{"compound": "ruthenium", "space_group": "#194", "system": "substitutional-interstitial Mo-C pair (Mo on the Ru site), supercell of 96 sites, pair distance 2.06 Å, 4 shared host neighbours, C with 5 neighbouring Ru", "method": "r2SCAN", "relaxation volume difference ΔΩ_rel (pair minus sum of isolated defects) [Å^3]": -0.2, "largest displacement among the host lattice atoms [Å]": 0.12, "Bader charge on Mo [e]": 0.94, "minimum Mo-Ru distance [Å]": 2.58, "off-center displacement of Mo [Å]": 0.12, "Bader charge on C [e]": -0.93}